| Compound | Space group | Case | Theory | Result |
|---|---|---|---|---|
| cubic PdPt₇ | Fm3̄m, No. 225 | - | PET-OMat-S (machine-learned potential) | bulk modulus B0 238 GPa |
| CrCo2 | P63/mmc | - | SevenNet-l3i5 (machine-learned potential) | modulus of rigidity (Hill average) 50.74 GPa; polycrystalline Young's modulus (Hill) 140.5 GPa; C11 255.2 GPa; C12 185.4 GPa; C13 152.8 GPa; C33 348.9 GPa |
| cubic Sr₃SbBr₃ | Pm3̄m, No. 221 | - | DFT-HSE06 | lowest Γ-point phonon frequency excluding acoustic modes (imaginary reported as negative) 39.74 cm⁻¹ |
| trigonal SnTiSSe₃ | P3m1, No. 156 | 1.5 GPa | DFT-HSE06 | calculated energy gap 0.74 eV |
| tetragonal Sn₂PtSrSi | I4mm, No. 107 | - | PET-OMat-S (machine-learned potential) | lowest Γ-point phonon frequency excluding acoustic modes (imaginary reported as negative) 74.53 cm⁻¹ |
| rhombohedral SrK₂GeCl₆ | R3, No. 146 | - | MACE-MPA-0 (machine-learned potential) | V/N 31.9 Å³ per atom |
| cubic InRh₂Mg | Fm3̄m, No. 225 | at the lattice parameters of MgNi₂In | DFT-PBEsol | electron-phonon resistivity at 300 K 3.1 micro-ohm cm |
| YIn2GaN4 | Pmm2 | - | DFT-HSE06 | a-axis length 3.491 Å; cell length b 7.139 Å; lattice parameter c 4.790 Å; mass per unit volume 6.179 g/cm3; average nearest-neighbor distance 2.069 Å |
| Rb2HgBi | Cmcm | - | r²SCAN+SOC | V/N 41.7 Å³ per atom |
| BaY2O2 | I4/mmm | - | DFT-r2SCAN | out-of-plane (c-axis) ρλ product 73.07 10⁻¹⁶ Ω m² |
| monoclinic Ga₂Te₂BrI | Cm, No. 8 | at the lattice parameters of Al₂Te₂BrI | HSE06+D3 | calculated lowest direct band-gap energy E_dir 1.876 eV |
| orthorhombic GaLa₂Si₂ | Immm, No. 71 | - | PET-MAD-S 1.6 (machine-learned potential) | bulk modulus B0 49 GPa |